CaBe (Pmma) was studied in mBEEF (remark: doubtful: it includes the strain energy of another functional's geometry), where its alloy formation energy referenced to the P63/mmc phases of beryllium and calcium equals 313.1 meV atom⁻¹.